Simulation summary

Calculations on Y substituting for Al at the (10-14) twin boundary in corundum Al2O3 (charge state 0, single solute atom in a 0.67 nm² boundary cell) with GGA-PBEsol (remark: not checked against measurements) yield a segregation energy from a substitutional site in bulk Al2O3 (negative if bound) (most stable site) of -1.88 eV.